ZrC (P63/mmc), P = 15 GPa / PET-OMat-S (machine-learned potential) (remark: without LO-TO splitting) / highest optical phonon frequency at Γ: 636 1/cm
rock-salt TiN (Fm-3m) / GFN1-xTB (tight binding) (remark: without LO-TO splitting) / highest optical phonon frequency at Γ: 289 1/cm
NiO, sheet, +1% biaxial strain in its plane / PET-OMat-S (machine-learned potential) (remark: without LO-TO splitting) / highest optical phonon frequency at Γ: 488 1/cm
InGaTe2 (P-6m2) / PBE+D3(BJ) (remark: without LO-TO splitting) / highest optical phonon frequency at Γ: 271 1/cm
rock-salt LaSe (Fm-3m) / GGA-PBEsol (remark: without LO-TO splitting) / highest optical phonon frequency at Γ: 188 1/cm
InTe, sheet, -1% biaxial strain in its plane / PW91 (remark: without LO-TO splitting) / highest optical phonon frequency at Γ: 199 1/cm
Na2MoCl3Br3 (R3m) / PET-OMat-S (machine-learned potential) (remark: without LO-TO splitting) / highest optical phonon frequency at Γ: 308 1/cm
AlBN2 (P-6m2), P = 4.5 GPa / PBE+D3(BJ) (remark: without LO-TO splitting) / highest optical phonon frequency at Γ: 1258 1/cm